First-principles data

(130)-oriented CsVN2 surface (#15) / DFT-r2SCAN / γ_surf: 0.3 J m⁻²
LiSrAsO4 (P63), (11-20) surface / DFT-r2SCAN / γ_surf: 0.8 J m⁻²
(211)-oriented Ni2CrWO8 surface (#51) / DFT-r2SCAN / γ_surf: 0.6 J m⁻²
DyAlB4 (P6/mmm), (0001) surface / DFT-r2SCAN / γ_surf: 2.3 J m⁻²
ZnZr4N6 (C2/m), (131) surface / DFT-PBEsol / γ_surf: 1.1 J m⁻²
(0001)-oriented LiCuSb2Te4 surface (#160) / DFT-r2SCAN (remark: may be polar) / γ_surf: 0.2 J m⁻²
delafossite AgCoO2 (R-3m), (01-18) surface, no spin / r2SCAN+U / γ_surf: 1.7 J m⁻²
Y3InN (Pm-3m), (210) surface / DFT-r2SCAN / γ_surf: 1.5 J m⁻²